| Formula | Symmetry | Case | Method | Remark | Result |
|---|---|---|---|---|---|
| amorphous oxide of In and Zn in the atomic ratio 1:5 | - | O atom (bonded to 1 In and 3 Zn; 3.99 Å from the defect) at interstitial H (charge -1; as H on metal; nearest metals Zn at 1.7 Å, Zn at 1.7 Å, Zn at 2.9 Å, Zn at 3.1 Å and Zn at 3.2 Å) | LAK on r2SCAN geometries | such values missed their lab check; a learned potential made the glass; usually not the lowest form at this charge | ¹⁷O quadrupolar coupling constant C_Q 3.04 MHz |
| surface decomposition of MoO2(acac)2* to MoO(acac)2* + O* on Mo(110) bearing 11.4 Si adatoms per nm² | - | 1.75 nm² cell, acac: acetylacetonate | rev-vdW-DF2 | this method missed its lab check on clean surfaces' barriers; the surface itself rearranges; only an estimate, as no saddle converged | reaction barrier measured from the adsorbed reactant 1.29 eV; apparent activation barrier, referenced to the gas-phase reactant -1.85 eV |
| gas-phase dissociation Zr(SiH3)(NMe2)3 → Zr(NMe2)3 + SiH3 | - | - | PBE0-D3(BJ)//ωB97X-D3(BJ) | not checked against measurements | energy required to break the bond at T = 0 K 2.82 eV |
| clean Ru(0001) surface | - | band of the skeletal bend at C bonded to O, Ru and W (mixed with the skeletal bend at C bonded to O and W; skeletal bend at W bonded to four C and four Ru; the higher in wavenumber of 2 such; one mode per cell) at the reacting site after the step W(CO)5* → W(CO)4* + CO* (earlier: W(CO)6 dissociates at its bond to CO), cell area 1.0 nm² | r2SCAN+rVV10 | not checked against measurements; the product may have lower forms | IR band intensity per simulation cell (electric field along the surface normal) 0.2 km/mol |
| WSe2 | - | recoiling Se atom, 2H polytype, bonded to 3 W, 150-atom cell at 0 K, at r2SCAN+rVV10's lattice, kicked along [-1 0.04 0.96 0.42], 4° from pointing at a bonded neighbour, on a line that passes 0.2 Å from the W atom 2.5 Å ahead | r2SCAN molecular dynamics | not checked against measurements; from the kinematics of one head-on collision with a free atom | lowest Xe ion impact energy that can deliver the threshold recoil for any residual damage 36.5 eV; threshold electron energy for any lasting knock-on damage 721 keV |
| cubic OsSi | Pm-3m, No. 221 | free-standing 0.94 nm diameter [111] nanowire, wire stoichiometry Os14Si14, 28 atoms in the 1D unit cell | PBEsol on rescaled r2SCAN geometries | this method missed its lab check on elements' work functions | work function 4.98 eV |
| amorphous In-Ga-Zn oxide (In:Ga:Zn = 1:2:1) | - | In atom (bonded to 5 O; 3.96 Å from the defect) at interstitial H (charge +1; as a hydroxyl; nearest metals Ga at 2.5 Å, Ga at 2.5 Å, Zn at 2.9 Å, In at 3.0 Å and In at 4.0 Å) | DFT (r2SCAN) | such values missed their lab check, which had only other elements; a learned potential made the glass; includes a lasting rearrangement of the glass; the sign means little, as η is near 1 | ¹¹⁵In quadrupolar coupling constant C_Q -148 MHz; EFG asymmetry parameter η 0.99 |
| amorphous In-Ga-Zn-O (In:Ga:Zn = 3:2:1) | - | O atom (bonded to 4 In; 3.67 Å from the defect) at interstitial H (charge +1; as a hydroxyl; nearest metals Ga at 2.3 Å, Zn at 2.5 Å, Ga at 2.7 Å, In at 2.7 Å and Ga at 3.0 Å) | DFT (r2SCAN) | not checked against measurements; a learned potential made the glass; without the cell's charged background, about 0.2 eV higher per unit of positive charge; with the core hole its sign may differ | O 1s XPS binding energy shift (initial-state approximation) referenced to the mean of all O sites in the defect-free film -0.68 eV; initial-state ΔBE(O 1s) vs. the same atom without the defect -0.08 eV |